{"compound": "nickel monoaluminide", "space_group": "Pm-3m", "system": "chromium impurity atoms dissolved, rich limits set by the pure elements or spontaneous vacancies, ignoring other compounds", "method": "r2SCAN", "remark": "this method missed its lab check; this route is in doubt", "equilibrium activation energy Q for diffusion via Ni vacancies in the Ni-rich limit, measured from its lowest-energy site [eV]": 5.15, "activation energy for Ni-vacancy-mediated diffusion at equilibrium under Al-rich conditions, referenced to the most stable site [eV]": 2.79}
{"compound": "Ni2Si", "space_group": "Pnma", "system": "dissolved Sb, rich limits set by the pure elements or spontaneous vacancies, ignoring other compounds", "method": "RPBE on r2SCAN geometries", "remark": "the same calculation in r2SCAN missed its lab check; this route is in doubt", "equilibrium activation energy Q for diffusion via Ni vacancies in the Ni-rich limit, measured from its lowest-energy site [eV]": 5.34, "activation energy for Ni-vacancy-mediated diffusion at equilibrium under Si-rich conditions, referenced to the most stable site [eV]": 2.26}